Computed values

Crystal, Space group, System, Method, Remark, Result
Ta(NMe2)5 adsorbed on bare monoclinic HfO2(-111), -, associative (non-dissociative) adsorption at 0.76 nm⁻², r2SCAN+rVV10, "not checked against measurements; partly dissociated, with a bond stretched by over 18%", "adsorption energy, negative when adsorption is favourable -2.60 eV"
low-cristobalite SiO₂(101) (single-silanol coverage: 4.9 nm⁻²), -, "band of the symmetric N-C stretch of CH3 bonded to N (mixed with the rock of CH3 bonded to N; one mode per cell) at the reacting site after the step O-Hf(C5H5)(NMe2)2* → O-HfH(C5H5)(NMe2)* + MeN=CH2 (earlier: HfCp(NMe2)3 binds at O-H and loses NMe2 as HNMe2), simulation cell of 1.6 nm²", PBEsol, not checked against measurements; the product may have lower forms, IIR per cell (E ⊥ surface) 15 km/mol
InGaZnO₄, P2/m, "Fe incorporated on the Ga sublattice (Fe_Ga), Ga and Zn ordered in rows, charge +1, spin 2, about Cs symmetry, nucleus: Fe with 5 O at 1.81 to 1.98 Å, part of the defect and with the most spin", HSE06, "transition-metal guests' couplings missed their lab check; the orbital term is left out, and may be large", ⁵⁷Fe Fermi contact coupling -17.0 MHz; axial component T of the ⁵⁷Fe hyperfine tensor (A∥ = a_iso + 2T) -3.57 MHz
the reaction Ru(PF3)5(g) + 15/2 H2(g) + 5 NH3(g) → Ru(s) + 5/2 N2(g) + 5 PH3(g) + 15 HF(g), -, -, ωB97M-V with measured sublimation enthalpies, this method missed its lab check, "change in enthalpy on reaction, ΔH, at 298 K 12.50 eV"